First-principles data

SCAN+rVV10 predicts that the (001) surface of BaCuBSe3 (space group C2/m) (7.1 Å film) has a valence band maximum below the vacuum level of 4.4 eV.